Calculated properties

Within r2SCAN, trigonal B2 Cd1 F1 K1 O6 Zn2 (P-31c, no. 163) is found to have an ε(0) of 7.6.